Calculated properties

spinel ZFO by PBE+U (remark: the highest of several) → longitudinal-optical (LO) phonon frequency at the Brillouin zone center 568 cm⁻¹
Ba2CuTeO6 (C2/m, #12) by HSE06+D3 (remark: the highest of several in any direction) → longitudinal-optical (LO) phonon frequency at the Brillouin zone center 782 cm⁻¹
Cs2SnI6 (Fm-3m) by r2SCAN+D3 (remark: the highest of several) → longitudinal-optical (LO) phonon frequency at the Brillouin zone center 176 cm⁻¹
pyrochlore lanthanum hafnium oxide by BLYP (remark: the highest of several) → longitudinal-optical (LO) phonon frequency at the Brillouin zone center 608 cm⁻¹
KLuW2O8 (C2/c) by r2SCAN+D4 (remark: the highest of several in any direction) → longitudinal-optical (LO) phonon frequency at the Brillouin zone center 948 cm⁻¹
orthorhombic palladium diselenide (Pbca, #61) by r2SCAN+D4 (remark: the highest of several in any direction) → longitudinal-optical (LO) phonon frequency at the Brillouin zone center 251 cm⁻¹
wolframite-type zinc tungsten oxide by r2SCAN+D4 (remark: the highest of several in any direction) → longitudinal-optical (LO) phonon frequency at the Brillouin zone center 901 cm⁻¹
xenotime holmium orthophosphate by DFT (PBE) (remark: the highest of several in any direction) → longitudinal-optical (LO) phonon frequency at the Brillouin zone center 1139 cm⁻¹
rock-salt CoO (Fm-3m) by PBE+U (remark: the mean of the levels into which its lower symmetry splits it) → longitudinal-optical (LO) phonon frequency at the Brillouin zone center 522 cm⁻¹ [measured: zone-centre LO phonon 542 cm⁻¹ (NaCl structure)]
silver(I) molybdate (Ag2MoO4) (Fd-3m, #227) by PBE+D3 (remark: D3 may have made this false; the highest of several) → longitudinal-optical (LO) phonon frequency at the Brillouin zone center 837 cm⁻¹
rutile manganese difluoride by DFT (PBEsol) (remark: the highest of several in any direction) → longitudinal-optical (LO) phonon frequency at the Brillouin zone center 469 cm⁻¹
huanzalaite (magnesium tungsten oxide) by PBE0 (remark: the highest of several in any direction) → longitudinal-optical (LO) phonon frequency at the Brillouin zone center 947 cm⁻¹
tricobalt tetraoxide (Co3O4) (Fd-3m, #227) by r2SCAN meta-GGA (remark: the highest of several; with HSE06's ε∞) → longitudinal-optical (LO) phonon frequency at the Brillouin zone center 711 cm⁻¹
NaCl-type indium(II) telluride by AM05 (remark: the same as its TO mode, since it is a metal in this method) → longitudinal-optical (LO) phonon frequency at the Brillouin zone center 86.9 cm⁻¹
molybdite (molybdic oxide) by DFT (PBE) (remark: it relaxed far from the starting structure; the highest of several in any direction) → longitudinal-optical (LO) phonon frequency at the Brillouin zone center 1024 cm⁻¹
platinum(IV) selenide (PtSe2) (P-3m1, #164) by r2SCAN0 (remark: it relaxed far from the starting structure; the highest of several in any direction) → longitudinal-optical (LO) phonon frequency at the Brillouin zone center 248 cm⁻¹
K3SbS4 (Cmc21) by BLYP (remark: the highest of several in any direction) → longitudinal-optical (LO) phonon frequency at the Brillouin zone center 352 cm⁻¹
thulium orthophosphate (TmPO4) (I41/amd, #141) by r2SCAN+rVV10 (remark: the highest of several in any direction) → longitudinal-optical (LO) phonon frequency at the Brillouin zone center 1200 cm⁻¹
wurtzite aluminium nitride by r2SCAN+rVV10 (remark: the highest of several in any direction) → longitudinal-optical (LO) phonon frequency at the Brillouin zone center 928 cm⁻¹ [measured: zone-centre LO phonon 916 cm⁻¹]
corundum-type Mg4Ta2O9 by r2SCAN0 (remark: the highest of several in any direction) → longitudinal-optical (LO) phonon frequency at the Brillouin zone center 838 cm⁻¹
zinc aluminate spinel (Fd-3m, #227) by DFT (PBE) (remark: the highest of several) → longitudinal-optical (LO) phonon frequency at the Brillouin zone center 787 cm⁻¹
barium hexaferrite (BaFe12O19) by r2SCAN+D3 (remark: D3 may have made this false; the highest of several in any direction; with HSE06's ε∞) → longitudinal-optical (LO) phonon frequency at the Brillouin zone center 729 cm⁻¹
wittichenite BiCu3S3 by PBE+D3 (remark: it relaxed far from the starting structure; the highest of several in any direction) → longitudinal-optical (LO) phonon frequency at the Brillouin zone center 355 cm⁻¹
rock salt europium monosulfide (Fm-3m, #225) by vdW-DF-cx (remark: the same as its TO mode, since it is a metal in this method) → longitudinal-optical (LO) phonon frequency at the Brillouin zone center 221 cm⁻¹ [measured: zone-centre LO phonon 266.5 cm⁻¹ (cubic, IR measurement)]